[r2SCAN+rVV10//rev-vdW-DF2] reaction MoHCp(CO)3(g) + 5 NH3(g) → Mo(s) + 5 HCN(g) + 3 CO(g) + 8 H2(g) (remark: this method missed its lab check, putting depositions too far uphill): electronic energy of reaction = 14.24 eV, reaction free energy at 200 °C with each gas at 1 bar = 5.80 eV, reaction free energy at 300 °C with each gas at 1 bar = 4.44 eV, reaction free energy at 400 °C with each gas at 1 bar = 3.06 eV
[rev-vdW-DF2] reaction Nb(CH3O)5(g) + 2 SiH4(g) → NbSi2(s) + 5 CO(g) + 23/2 H2(g) (remark: this method missed its lab check, putting depositions too far uphill): electronic energy of reaction = 9.20 eV, reaction free energy at 200 °C with each gas at 1 bar = -0.84 eV, reaction free energy at 300 °C with each gas at 1 bar = -2.52 eV, reaction free energy at 400 °C with each gas at 1 bar = -4.22 eV